Calculated properties

Compound & Case & Functional & Remark & log10 of the net turnover frequency in s⁻¹ at 150 °C, neglecting competing reactions & log10 of the net turnover frequency in s⁻¹ at 250 °C, neglecting competing reactions & log10 of the net turnover frequency in s⁻¹ at 350 °C, neglecting competing reactions \\
\hline
a-HfO2 with a surface OH coverage of 6.7 per nm² & reaction O-[C4H12NSi]* + Hf(NMe2)4 → O-Hf(NMe2)3* + [C4H12NSi]NMe2 (Hf(NMe2)4 = tetrakis(dimethylamido)hafnium) at a full inhibitor layer of bis(dimethylamino)dimethylsilane (bound by SiMe2(NMe2)2 + H* → SiC4H12N* + C2H7N; 1.7 per nm²), 1.19 nm² cell, gas at 10 Pa & transition-state theory on r²SCAN+rVV10 & not checked against measurements; a higher saddle may lie on the way; an unconfirmed saddle; one patch of a glass that a learned potential made; other bonds change too; with estimated vibrations & -17.6 & -15.6 & -14.2 \\